Calculated properties

compound & space group & system & functional & remark & E_vac − E_VBM [eV] & experiment \\
\hline
NbVO5 & No. 11 & (010) slab, 3.7-Å-thick slab & N12 & - & 7.0 & - \\
Cd3S2Te & No. 156 & (11-20) slab, 10.7-Å-thick slab & HSE06 & - & 5.9 & - \\
TiSnPtSe6 & No. 149 & 2D sheet, layer number N = 1 & HSE06 & - & 6.1 & - \\
PbCdSTe & R3m & (11-20) surface, 6.3 Å film & r2SCAN & - & 5.2 & - \\
KNa2P & Fm-3m & (110) surface, 7.6 Å film & HSE06 & - & 3.3 & - \\
rutile SnO2 & No. 136 & (101) slab, 8.0-Å-thick slab & PBEsol & - & 7.3 & SnO2 (P42/mnm): ionisation energy 7.9 eV \\
Cu2ZnBr4 & No. 121 & (101) slab, 10.0-Å-thick slab & EV93 & - & 5.0 & - \\
FeNb2O6 & No. 12 & (010) slab, 5.6-Å-thick slab & HSE06 & - & 5.1 & - \\
BaZnSi & No. 194 & (11-20) slab, 8.6-Å-thick slab & HSE06 & - & 3.2 & - \\
ScBi2SbSe6 & No. 8 & 2D sheet, layer number N = 1 & r2SCAN+D3(BJ) & doubtful & 5.9 & - \\
HgPbO3 & No. 148 & (11-20) slab, 8.7-Å-thick slab & PBEsol & - & 6.6 & - \\
CdAt2 & - & neutral At-on-Cd antisite in a sheet, 36-atom cell & HSE06 & - & 5.9 & - \\